Crystal, Space group, Method, Lowest optical phonon frequency at Γ (imaginary shown as negative) [1/cm]
MgZnGe₂As₄, Pc, HSE06, 55.34
PbSnTe₂, R3m, HSE06, 41.64